Computed values

Al₅Cu₄Mn (No. 123), on the lattice of MnCu4Zn5 | rSCAN | D(E) averaged from about 0.2 eV below to about 0.2 eV above EF: 0.333 states/eV per atom | maximum local spin moment: 2.704 Bohr magnetons
1T'-TaTe2 (C2/m), at 4.5 GPa | BEEF-vdW | D(E) averaged from about 0.2 eV below to about 0.2 eV above EF: 0.358 states/eV per atom
Ti₂BAs (No. 63), on the lattice of Zr2BAs | DFT-PBEsol | D(E) averaged from about 0.2 eV below to about 0.2 eV above EF: 0.551 states/eV per atom
In₇Ti (No. 225) | DFT-r2SCAN | D(E) averaged from about 0.2 eV below to about 0.2 eV above EF: 0.666 states/eV per atom
TaZrSr₂O₆ (No. 225), -1% uniaxial strain along [110] | OFR2 | D(E) averaged from about 0.2 eV below to about 0.2 eV above EF: 0.196 states/eV per atom
Al₂In₂NAs₃ (No. 38), +2.25% shear strain between [100] and [001] | SCAN (remark: doubtful: the average over energy may be far from the value at the Fermi level itself, and can even change the other way) | D(E) averaged from about 0.2 eV below to about 0.2 eV above EF: 0.105 states/eV per atom
Al₂Ca₆O (No. 225), on the lattice of Ca6In2O | DFT-HSE06 | D(E) averaged from about 0.2 eV below to about 0.2 eV above EF: 0.891 states/eV per atom | elastic constant C11: 10.64 GPa | elastic constant C12: 43.82 GPa | elastic constant C44: 34.76 GPa
Al2B3As3Sb2 (Imm2), +3% uniaxial strain along [010], other dimensions held | DFT-HSE06 | D(E) averaged from about 0.2 eV below to about 0.2 eV above EF: 0.035 states/eV per atom
Cu₃Y₃CdMg₂ (No. 38) | DFT-HSE06 | D(E) averaged from about 0.2 eV below to about 0.2 eV above EF: 0.638 states/eV per atom
CrTa₂ (No. 139), +1% uniaxial strain along [110] | v2-sregTM | D(E) averaged from about 0.2 eV below to about 0.2 eV above EF: 1.144 states/eV per atom | mean carrier speed at the Fermi energy: 3.728 10⁵ m/s
Al₂NiRh (No. 225) | rSCAN | D(E) averaged from about 0.2 eV below to about 0.2 eV above EF: 0.589 states/eV per atom | mean carrier speed at the Fermi energy: 5.063 10⁵ m/s
Bi2Te3-type In₂Te₃, at 0.5 GPa | TM | D(E) averaged from about 0.2 eV below to about 0.2 eV above EF: 0.250 states/eV per atom
Ga₃Co₄Mg (No. 123) | DFT-r2SCAN | D(E) averaged from about 0.2 eV below to about 0.2 eV above EF: 0.286 states/eV per atom
ordered Sr₀.₂₅Ca₀.₇₅Ag (No. 156) | DFT-r2SCAN | D(E) averaged from about 0.2 eV below to about 0.2 eV above EF: 0.560 states/eV per atom | G_VRH: 10.09 GPa | VRH Young's modulus: 26.81 GPa | elastic constant C11: 57.25 GPa | elastic constant C12: 40.01 GPa | elastic constant C13: 12.90 GPa
MnFe5Pd2 (Pmmm) | DFT-PBEsol | D(E) averaged from about 0.2 eV below to about 0.2 eV above EF: 0.823 states/eV per atom | spin polarisation near the Fermi level: -43.61 % | maximum local spin moment: 3.342 Bohr magnetons
Ta5Cr2 (C2/m) | r2SCAN+rVV10 | D(E) averaged from about 0.2 eV below to about 0.2 eV above EF: 0.909 states/eV per atom
BiNiRhSrSb (No. 129), +6.75% shear strain between [100] and [001] | vdW-DF-C09 | D(E) averaged from about 0.2 eV below to about 0.2 eV above EF: 0.681 states/eV per atom
Ga₂Ir₂Mg (No. 127) | DFT-r2SCAN | D(E) averaged from about 0.2 eV below to about 0.2 eV above EF: 0.236 states/eV per atom
SnTaZrSe₆ (No. 8), on the lattice of ZrTaSnS6 | DFT-HSE06 | D(E) averaged from about 0.2 eV below to about 0.2 eV above EF: 0.174 states/eV per atom
MnNaAs (No. 129), at 4.5 GPa | DFT-PBEsol | D(E) averaged from about 0.2 eV below to about 0.2 eV above EF: 0.507 states/eV per atom | spin polarisation near the Fermi level: 13.33 % | G_VRH: 35.38 GPa | VRH Young's modulus: 92.17 GPa | elastic constant C11: 118.5 GPa | elastic constant C12: 84.01 GPa
MoCo7 (P-6m2) | DFT-PBEsol | D(E) averaged from about 0.2 eV below to about 0.2 eV above EF: 0.909 states/eV per atom | spin polarisation near the Fermi level: -30.98 % | G_VRH: 128.5 GPa | VRH Young's modulus: 331.0 GPa | elastic constant C11: 435.2 GPa | elastic constant C12: 186.4 GPa
AlFeOsTi (No. 216), +3.6% biaxial strain in the (001) plane | OFR2 | D(E) averaged from about 0.2 eV below to about 0.2 eV above EF: 0.780 states/eV per atom | mean carrier speed at the Fermi energy: 2.419 10⁵ m/s | spin polarisation near the Fermi level: -74.05 % | maximum local spin moment: 1.076 Bohr magnetons | strain energy: 33.64 meV/atom | mean in-plane normal stress in the tension-positive convention: 11.25 GPa
Sc4SeTe2 (R-3m) | DFT-r2SCAN | D(E) averaged from about 0.2 eV below to about 0.2 eV above EF: 0.965 states/eV per atom
CaRh3Ga2 (P6/mmm) | DFT-PBEsol | D(E) averaged from about 0.2 eV below to about 0.2 eV above EF: 0.531 states/eV per atom